Calculated properties

HSE gives missing O atom with H added, near the boundary of amorphous HfO2 on amorphous SiO2 (depth in a-SiO2 = 5.5 Å, relative to interface 1) (remark: one site in one model; not checked against measurements) a binding energy (positive if bound) relative to interstitial H 4.0 Å into the amorphous SiO2, Fermi level at mid-gap of amorphous HfO2 of 0.19 eV.
r²SCAN gives missing O atom with H added, near the boundary of amorphous Hf0.5Zr0.5O2 on amorphous SiO2 (depth in a-Hf0.5Zr0.5O2 = 0.3 Å, relative to interface 1) (remark: one site in one model; a lower structure may be missing; the passivant doesn't stay bonded at the defect; includes a wider rearrangement of the stack; not checked against measurements) a binding energy (positive if bound) relative to interstitial H 4.0 Å into the amorphous SiO2, Fermi level at the VBM of amorphous Hf0.5Zr0.5O2 of 0.64 eV.